Computed values

ZrNb3B8 (space group #191), B_i× defect, 24-atom cell / MS2 / density of states within about 0.4 eV of the Fermi energy: 0.283 states/eV per atom
PtPdSi (space group #216), Au_Pd defect, 1 in 8 / DFT (r2SCAN) / density of states within about 0.4 eV of the Fermi energy: 0.397 states/eV per atom
HfTiSi3Ge (space group #8), Mg_Ti defect (site 1 of 2), 1 in 4 / r2SCAN+rVV10 / density of states within about 0.4 eV of the Fermi energy: 0.224 states/eV per atom
Ga3AsSb2 (space group #156) / LAK / density of states within about 0.4 eV of the Fermi energy: 0.024 states/eV per atom
Pt2Ga3 (space group #164), Cd_Ga defect (6-fold site), 11.1% Cd / DFT-PBEsol / density of states within about 0.4 eV of the Fermi energy: 0.256 states/eV per atom
Pt4SiGe (space group #65) / DFT-PBE / density of states within about 0.4 eV of the Fermi energy: 0.278 states/eV per atom / Hill shear modulus: 60.99 GPa / isotropic Young's modulus in the Voigt–Reuss–Hill (VRH) scheme: 165.4 GPa / mixing energy relative to Pt2Si and Pt2Ge in the I4/mmm structure: 7.472 meV/atom / ν_VRH: 0.356 / polycrystalline longitudinal sound velocity: 4.288 km/s
Pt8Ge3Si5 (space group #6), N_i× defect, 32-atom cell / DFT-PBE / density of states within about 0.4 eV of the Fermi energy: 0.272 states/eV per atom
InAlSb2 (space group #25), Hf_In defect, 1 in 8 / DFT-PBE / density of states within about 0.4 eV of the Fermi energy: 0.451 states/eV per atom